Calculated properties

formula; case; functional; remark; result
Si(111) capped by a monolayer of H, one on each topmost Si; "etch step (*Si)2SiF2 + HCl(g) → (*Si)SiClF2 + *SiH (HCl breaking the Si-Si back bond; once the site has reacted with 1 HF), 1.15 nm² slab cell"; transition-state theory on rev-vdW-DF2//r2SCAN+rVV10; r2SCAN+rVV10 missed its lab check on barriers; "log10 of the reaction rate per free site (s⁻¹) from the gas at 1 Torr and 25 °C -16.7; log10 of the reaction rate per free site (s⁻¹) from the gas at 1 Torr and 250 °C -8.4; log10 of the reaction rate per free site (s⁻¹) from the gas at 1 Torr and 600 °C -3.9; log10 of the first-order rate constant in s⁻¹ for reaction of the adsorbed reactant at 25 °C -10.4; log10 of the first-order rate constant in s⁻¹ for reaction of the adsorbed reactant at 250 °C -1.0"
corundum (Al2O3); vacancy-Mg pair (VO–MgAl), charge -1, atom: O with 3 Al at 1.81 to 1.92 Å and 1 Mg at 1.96 Å, 2.0 Å from the defect; PBEsol ΔSCF on r2SCAN geometries; such values missed their lab check; E_B(O 1s) − E_B(O 1s, perfect crystal) -0.91 eV